DFT results

Al (aluminum) (Fm-3m), cleavage along a (111) plane doped with Zr at Al sites, 3.63 Zr atoms/nm² (1 per 4 primitive surface cells), charge-neutral supercell, cleaved between atomic layers 2.30 Å apart / r2SCAN+rVV10 on r2SCAN geometries (remark: the same calculation in r2SCAN missed its lab check) / change in relaxed work of separation per Zr atom (bulk-to-surface segregation energy, negative if embrittling) 0.22 eV / relaxed (W_sep − W_sep,pure)/W_sep,pure 5.9 %
Cu (copper) (Fm-3m), cleavage along a (111) plane doped with Zr at Cu sites, 4.52 Zr atoms/nm² (1 per 4 primitive surface cells), charge-neutral supercell, cleaved between atomic layers 2.06 Å apart / r2SCAN (remark: this method missed its lab check) / change in relaxed work of separation per Zr atom (bulk-to-surface segregation energy, negative if embrittling) -0.92 eV / relaxed (W_sep − W_sep,pure)/W_sep,pure -21.3 %